First-principles data

DFT (LDA) gives ordered Sn₀.₅Ge₀.₅S (Cm, no. 8) a bulk modulus of 55 GPa.
EAM (force field) gives intermetallic Co₂PtPd₃Ni₆ (Pmm2, no. 25) a volume of 12.3 Å³/atom.